formula & space group & case & functional & remark & result \\
\hline
α-cristobalite SiO2(101) surface with 4.9 single silanol groups per nm² & - & band of the bend of OH bonded to Si (3 modes per cell) at the reacting site before the step O-HfCl3* + N2H4 → O-HfCl2(NHNH2)* + HCl (earlier: HfCl4 binds at O-H and loses Cl as HCl), 1.6 nm² surface cell & PBEsol & such values missed their lab check in r2SCAN+rVV10 & intensity-weighted average harmonic wavenumber 875 cm-1 \\
otherwise H-terminated Si(110) & - & band of the bend of H bonded to two Si (one mode per cell) at the reacting site after the step SiH3* → SiH* + H2(g) (at two bonded surface atoms (Ge-SiH3 and Ge-H)), 1.3 nm² surface cell & PBEsol & the product may have lower forms & harmonic vibrational frequency 682 cm-1 \\
monoclinic HfO2 & #14 & complex of N incorporated on the O sublattice and Ca incorporated on the Hf sublattice (NO–CaHf), charge 0, at a 3-fold site of O, C1 symmetry, local vibrational mode: the only one, mainly a stretch of O-N & RPBE at r²SCAN's lattice & its lab check passed, but had no case like this & harmonic frequency 993 cm-1 \\
beta-Si3N4 & P63/m & interstitial N, charge 0, C1 but nearly Cs symmetry, local vibrational mode: the highest of 2, mainly a stretch of N-N & HSE06 at r²SCAN's lattice & - & harmonic frequency 1600 cm-1 \\